At the r2SCAN meta-GGA level, Ca2YAl9 in R-3m shows a bandwidth of hyperbolic dispersion of 0.00 eV and a mean interband ε″ (800–2500 nm) of 63.

According to r2SCAN meta-GGA, Ba2CuAu3 in Fmmm has a bandwidth of hyperbolic dispersion of 0.00 eV and a mean interband ε″ (800–2500 nm) of 16.

According to r2SCAN meta-GGA, Ca4Au3In in Pmm2 has a bandwidth of hyperbolic dispersion of 0.00 eV and a mean interband ε″ (800–2500 nm) of 33.

According to r2SCAN meta-GGA, LaMg9Zn2 in I41/amd has a bandwidth of hyperbolic dispersion of 0.00 eV and a mean interband ε″ (800–2500 nm) of 70.

According to r2SCAN meta-GGA, Ca2Ir3PdGe4 in P-4m2 has a bandwidth of hyperbolic dispersion of 0.00 eV and a mean interband ε″ (800–2500 nm) of 48.

According to r2SCAN meta-GGA, LaRh5Sb2 in Immm has a bandwidth of hyperbolic dispersion of 0.00 eV and a mean interband ε″ (800–2500 nm) of 39.

According to r2SCAN meta-GGA, YRhGe2 in R-3m has a bandwidth of hyperbolic dispersion of 0.00 eV and a mean interband ε″ (800–2500 nm) of 26.

At the r2SCAN meta-GGA level, TaMo6 in I4/mmm shows a bandwidth of hyperbolic dispersion of 0.00 eV and a mean interband ε″ (800–2500 nm) of 54.

At the r2SCAN meta-GGA level, BaPt2In in P63/mmc shows a bandwidth of hyperbolic dispersion of 0.29 eV and a mean interband ε″ (800–2500 nm) of 27.

At the r2SCAN meta-GGA level, Ag3Cd4 in Immm shows a bandwidth of hyperbolic dispersion of 0.00 eV and a mean interband ε″ (800–2500 nm) of 7.2.

At the r2SCAN meta-GGA level, Y2Cu2Zn in P4/mbm shows a bandwidth of hyperbolic dispersion of 0.00 eV and a mean interband ε″ (800–2500 nm) of 34.

At the r2SCAN meta-GGA level, BaMg6Sn6 in Immm shows a bandwidth of hyperbolic dispersion of 0.00 eV and a mean interband ε″ (800–2500 nm) of 39.